First-principles data

- LaNi4Pt (F-43m): r2SCAN density 10.86 g cm⁻³, ΔE vs. competing phases 230 meV/atom, cohesive energy 4.92 eV per atom, DOS(EF) 1.12 per eV per atom
- La4Au (I4/m): PBEsol net magnetic moment μ 0.0 μB/atom